DFT results

crystal & symmetry & system & functional & remark & result \\
\hline
O vacancy holding two H in amorphous Ga-Zn oxide (Ga:Zn = 5:1) & - & - & HISS & a learned potential made the glass; not checked against measurements & spread (1σ) of the +2/0 defect transition level over sites 0.26 eV; σ of ε(+2/0) over sites, after any downhill hop at each charge 0.30 eV \\
Gd-doped layered hexagonal GaN (8.33% of cation sites, layers held flat) & - & clamped to the wurtzite phase's (0001) plane at +1% biaxial strain, one quasi-random Ga44Gd4N48 cell & GGA-PBEsol & not checked against measurements & relative energy (wurtzite film = 0) 442.0 meV per formula unit \\
clean (110) facet of Mo & - & HfCl4 adsorbed on a full inhibitor layer of 3-hexyne (bound by hexyne → C6H9* + ½ H2; 3.3 per nm²), 1.54 nm² cell & rev-vdW-DF2//r2SCAN+rVV10 & not checked against measurements & molecular adsorption energy (negative if bound) -0.43 eV \\
monoclinic hafnium oxide & P2$_1$/c, no. 14 & vacancy-C pair (VO–CO), charge +1, spin 1/2, on the O site with 4 Hf at a mean 2.20 Å and the O site with 3 Hf at a mean 2.08 Å, about C1 symmetry & PBEsol on HSE06 geometries & this charge is never the stable one & total spin-up minus spin-down population of the C atoms 0.62 electrons; total spin-up minus spin-down population of the Hf atoms 0.12 electrons; total spin-up minus spin-down population of the O atoms 0.26 electrons \\
amorphous InGaZnO4 of low density (5.24 g/cm³) & - & O atom (neighbours Zn at 1.82 Å (which has 3 O), Ga at 1.88 Å (4 O), Zn at 1.90 Å (4 O); 2.99 Å from the defect) at an O vacancy (charge 0; the missing O was bonded to 2 Ga and 1 Zn; nearest metals Ga at 1.6 Å, Ga at 1.7 Å, Zn at 2.6 Å, Ga at 3.3 Å and Zn at 3.5 Å) & r2SCAN with a full core hole & such values missed their lab check; a learned potential made the glass & O K-edge absorption onset shift relative to the same atom without the defect -0.70 eV; O K-edge absorption centroid shift relative to the same atom without the defect 0.15 eV \\
wurtzite ZnO & P63mc & Cu on Zn's site next to In on Zn's site, charge 0, atom: O with 2 Zn at 1.96 Å, 1 In at 2.03 Å and 1 Cu at 2.24 Å, 2.0 Å from the defect & r2SCAN ΔSCF & such values missed their lab check & O 1s core-level shift relative to the perfect crystal -0.18 eV; initial-state contribution to the O 1s core-level shift relative to the perfect crystal 0.01 eV; final-state relaxation contribution to the O 1s BE shift from the perfect-lattice value -0.19 eV \\
clean Cu(111) single-crystal surface & - & ordered monolayer of the alcohol C8H18O (R-OH → RO* + ½ H2, R = octyl), 3.64 molecules per nm², 1 per cell & optB88-vdW on rev-vdW-DF2 geometries & this kind of calculation missed its lab check; such changes were mostly too negative; noisy by about 0.05 eV & work function difference (coated minus uncoated) -1.44 eV \\
Si(100)-(2×1), with one NH2 and one H on each dimer, and every NH2 on the same side of the row & - & etch step (*Si)2(*SiH)Si(NH2) + H2O(g) + H2O(g) → (*Si)2(*SiH)Si(OH) + H2O(g) + NH3(g) (H2O replacing NH2, with a second H2O as the proton's relay), 1.18 nm² cell & r2SCAN+rVV10 & - & shift in the out-of-plane dipole per cell relative to the pre-step surface (positive toward vacuum, after reaction and loss of any volatile product) 0.03 e Å \\
W(110) with adsorbed SiHF$_3$ & - & - & rev-vdW-DF2 & this method missed its lab check; some starts fell apart, so it may be short-lived & adsorption energy (negative values indicate binding) -0.22 eV; formation energy w.r.t. HF(g) + SiH$_4$(g) + H$_2$(g) -4.13 eV \\
gaseous AsH2(CF3) & - & name: (trifluoromethyl)arsine & ωB97M-V//ωB97X-D3(BJ) & not checked against measurements; the ion is at best metastable & adiabatic EA -0.28 eV; first VDE of the corresponding monoanion 1.34 eV \\
the gas-phase ion-pair formation e⁻ + CuCp(C2Me2) → Cu(C2Me2)⁺ + Cp⁻ + e⁻ & - & C2Me2: 2-butyne & r2SCAN-D4//ωB97X-D3(BJ) & not checked against measurements & thermochemical reaction threshold ΔE(0 K) 7.82 eV \\
clean (0001) facet of Ru & - & reaction [C4H9S]* + CoCp(CO)2 → C5H5* + [C4H9S]Co(CO)2 (CoCp(CO)2 = dicarbonyl(cyclopentadienyl)cobalt) at a full inhibitor layer of butanethiol (bound by BuSH → C4H9S* + ½ H2; 5.7 per nm²), 1.57 nm² cell, gas at 10 Pa & transition-state theory on rev-vdW-DF2//r2SCAN+rVV10 & not checked against measurements; a higher saddle may lie on the way; an inhibitor lifts off the surface, over an unknown barrier; from a constrained structure, not a true saddle; includes a rearrangement of the surface; other bonds change too; the products lie above the transition state; the top may be a constrained point on the way into the layer; with estimated vibrations & Arrhenius activation energy E$_a$ with the adsorbed state as initial state, T = 250 °C 2.28 eV; base-10 logarithm of the unimolecular rate constant from the adsorbed state in s⁻¹ at 250 °C -10.4; log10 γ (γ = reaction probability per collision) at 250 °C -28.6 \\